freestanding ZnO thin film with (0001) orientation and 7 cation layers derived from the wurtzite structure (P63mc), 2×2 supercell, 2 OH⁻ added on the face P points toward and 2 H⁺ on the opposite face, 1 substitutional Mg_Zn per 36 Å² in the outermost cation layer of the face P points toward by r²SCAN on r²SCAN+rVV10 geometries (remark: not checked against measurements; sensitive to the arrangement of H) → change on doping in the vacuum-level step (polarization's positive face minus polarization's negative face) -0.11 eV
unsupported (111) nanosheet comprising 6 cationic layers of orthorhombic Pca21-ZrO2, polar axis c, with 1 × (OH⁻ added on the positive face and H⁺ added on the negative face), doped with 1 Al for Zr and 1 interstitial H per 46 Å² cell, dopants in the outermost cation layer at the polarization's negative face by r²SCAN on r²SCAN+rVV10 geometries (remark: not checked against measurements; includes a lasting rearrangement of the host; sensitive to the arrangement of H) → change on doping in the vacuum-level step (polarization's positive face minus polarization's negative face) -0.73 eV
a free-standing (111) film of 6 cation layers cut from polar orthorhombic (Pca21) HfO2, polar axis c, with 1 × (OH⁻ added on the positive face and H⁺ added on the negative face), doped with 1 Al for Hf and 1 interstitial H per 45 Å² cell, dopants in the middle layers by r²SCAN+rVV10 (remark: not checked against measurements; sensitive to the arrangement of H; its sign can depend on which middle layer the dopants took) → change on doping in the vacuum-level step (polarization's positive face minus polarization's negative face) -0.23 eV
unsupported (001) nanosheet comprising 6 cationic layers of orthorhombic Pca21-ZrO2, polar along c, 1×2 in-plane supercell, 2 ion pairs adsorbed (OH⁻ on the positive side, H⁺ on the negative side), 1 substitutional magnesium on zirconium sites and 1 oxygen vacancy per 53 Å² supercell, dopants in the cation plane nearest the positive polar surface by r²SCAN+rVV10 (remark: not checked against measurements; the doped film is only metastable; includes a lasting rearrangement of the host; sensitive to the arrangement of H) → change on doping in the vacuum-level step (polarization's positive face minus polarization's negative face) -0.23 eV
a free-standing (001) film of 6 cation layers cut from polar orthorhombic (Pca21) Hf0.5Zr0.5O2, polar axis c, Hf and Zr in alternate planes, 1×2 cell, with 2 × (OH⁻ added on the positive face and H⁺ added on the negative face), doped with 1 Ta for Hf and 1 N for O per 53 Å² cell, dopants in the outermost cation layer at the polarization's negative face by PBEsol on r²SCAN+rVV10 geometries (remark: not checked against measurements; sensitive to the arrangement of H) → change on doping in the vacuum-level step (polarization's positive face minus polarization's negative face) -1.01 eV
unsupported (001) nanosheet comprising 6 cationic layers of orthorhombic Pca21-ZrO2, polar axis c, 1×2 cell, with 2 × (OH⁻ added on the positive face and H⁺ added on the negative face), doped with 1 N for O and 1 F for O per 53 Å² cell, dopants in the outermost cation layer at the polarization's negative face by PBEsol on r²SCAN+rVV10 geometries (remark: not checked against measurements; sensitive to the arrangement of H) → change on doping in the vacuum-level step (polarization's positive face minus polarization's negative face) -0.73 eV
unsupported (001) nanosheet comprising 6 cationic layers of orthorhombic Pca21-Hf0.5Zr0.5O2, c polar axis, Hf and Zr ordered in alternate planes, 1×2 lateral cell, 2 pairs of OH⁻ (positive face) and H⁺ (negative face), 1 Zn at Hf sites plus 1 O vacancy per 53 Å² cell, dopants in the innermost layers by PBEsol on r²SCAN+rVV10 geometries (remark: not checked against measurements; the doped film is only metastable; includes a rearrangement of a face; sensitive to the arrangement of H; its sign can depend on which middle layer the dopants took) → change on doping in the vacuum-level step (polarization's positive face minus polarization's negative face) -0.34 eV